Computed values

rock-salt YN (Fm-3m) / r2SCAN+D3 / heat of formation -2.0 eV per atom; vs measured: formation enthalpy = -71.5 kcal/mol (fcc, 298 K)